Crystal & Symmetry & Functional & Total magnetic moment per atom [Bohr magnetons per atom] \\
\hline
orthorhombic Cd$_3$Ti$_2$O$_7$ & Cmc2$_1$ & HSE06 & 0.00 \\